Calculated properties

Formula & Space group & Case & Method & Remark & Result \\
\hline
PtAu2Sn3 & R-3c & - & r2SCAN+SOC & - & near-Fermi-level density of states (DOS, window half-width ≈ 0.4 eV) 0.353 states/eV per atom \\
PtNi$_5$(10$\bar{1}$0) surface & P$\bar{3}$m1, #164 & 8.9 Å thick layer & PET-OMat-S (machine-learned potential) & - & surface formation energy 2.02 J/m² \\
Co$_2$Pt$_2$Ni$_3$ & I4/mmm, #139 & - & PBEsol & - & E$_f$ 0.03 eV/atom \\
SrPtCuZn & R3m, #160 & silver-for-zinc substitution (Ag$_\text{Zn}$), 1 out of 8 & r²SCAN & doubtful & ΔE$_{sub}$ 0.91 eV \\
RuIr3 & P4/mmm & (110) surface, 7.6 Å film & HISS & - & near-Fermi-level density of states (DOS, window half-width ≈ 0.2 eV) 0.880 states/eV per atom \\
La$_2$AgBi & P4/mmm, #123 & - & r²SCAN & - & near-Fermi-level density of states (DOS, window half-width ≈ 0.4 eV) 0.841 states/eV per atom \\
MoAlB$_4$ & Immm, #71 & sulfur-for-boron substitution (S$_\text{B}$), 1 out of 16 & SCAN+rVV10 & doubtful: it includes the strain energy of another functional's geometry & ΔE$_{sub}$ 3.68 eV \\
WPtAu(101) surface & P4/nmm, #129 & 8.1 Å thick layer & HSE06 & - & theoretical VBM–CBM gap 0.00 eV \\
Ba$_2$Cu$_3$AuP$_8$ & C2, #5 & - & PBEsol+U & doubtful: it includes the strain energy of another functional's geometry & E$_{mix}$ (ref. BaAu$_2$P$_4$ and BaCu$_2$P$_4$, both Fddd) -0.368 meV/atom \\
Ga$_6$P$_3$As$_2$Sb & Cm, #8 & neutral vacancy on the gallium sublattice (V$_\text{Ga}$) (site 1 of 6), 36 atoms per supercell, pure elements as reference & LDA & doubtful: it includes the strain energy of another functional's geometry & E$_{form}$ 3.45 eV \\
Zr2Ta3Si4 & P21/c & (010) surface, 3.4 Å film & vdW-DF3-opt1 & - & near-Fermi-level density of states (DOS, window half-width ≈ 0.2 eV) 0.827 states/eV per atom \\
Cr$_2$MnZnF$_8$(100) surface & C2/m, #12 & 6.8 Å thick layer & HSE06 & not the ground state & net magnetic moment μ 1.08 μB/atom \\